{"formula": "Si2GeN4", "sg": "P21/m, No. 11", "case": "uniaxial [010] strain of +2%, laterally clamped", "xc": "PBE", "electron effective mass [mₑ]": 0.43}